We ran DFT (PBEsol) on Bi-IV [Cmce] (-1% uniaxial strain along [010]) and found that its maximum first-shell bond length around bismuth is 3.719 Å and its ⟨ε⊥⟩ is 0.364 %. We ran DFT (PBEsol) on bismuth telluride [Fdd2] (+2% biaxial strain in the (100) plane) and found that its maximum first-shell bond length around bismuth is 3.327 Å and its strain along the (100) plane normal is -1.701 %.